DFT results

With GAM, we obtain for Rh4NiAu (P4/mmm, no. 123) a near-Fermi-level density of states (DOS, window half-width ≈ 0.2 eV) of 1.948 states/eV per atom. With Stillinger-Weber (force field), we obtain for Cd3S2Se (Cmc21, no. 36) (remark: without LO-TO splitting) an ω_max(Γ) of 375 cm⁻¹. Calculations on β-Al2TiO5 with B1WC yield a calculated band gap E_g of 4.55 eV. Calculations on TiZrNi (I4mm, no. 107) with r²SCAN+rVV10 yield a calculated band gap E_g of 0.00 eV. With GGA-PBEsol, we obtain for CaZn7O8 (P3m1, no. 156) (+2.25% equibiaxial strain in (10-10)) (remark: doubtful) a mean electronic dielectric constant ε_∞ of 4.905 and a mean long-wavelength refractive index of 2.215. Calculations on Si3CGe2 (I-4m2, no. 119) (uniaxial strain ∥ [110]: -2.4%) with r²SCAN yield a calculated band gap E_g of 0.00 eV. With HSE, we obtain for Zr2TaSiC4 (P3m1) a lowest ω_opt(Γ) (< 0 if imaginary) of 61.26 cm⁻¹. With HSE06+D3(BJ), we obtain for monoclinic As2Se3 (uniaxial strain ∥ [001]: -3%) a calculated band gap E_g of 1.53 eV. In the lab, unstrained As2Se3 (P21/c) shows a band gap of 1.8 eV. With GGA-PBEsol, we obtain for PbTl2Se2O8 (R-3m) a formation energy per atom of -0.91 eV atom⁻¹. With r²SCAN+rVV10, we obtain for Tl2BaSn2Te4 (C2/m, no. 12) (uniaxial strain ∥ [010]: +1.5%) an energy relative to the unstrained structure of 1.014 meV atom⁻¹ and a σ_uniaxial (tensile > 0) of 0.595 GPa. Calculations on CsLaPbF6 (P3, no. 143) with r²SCAN+rVV10 (remark: doubtful) yield a hole conductivity effective mass (directional harmonic mean) of 3.183 m_0. Calculations on MgAgZn2 (P4/mmm, no. 123) with SevenNet-0 (machine-learned potential) (remark: without LO-TO splitting) yield an ω_max(Γ) of 225 cm⁻¹.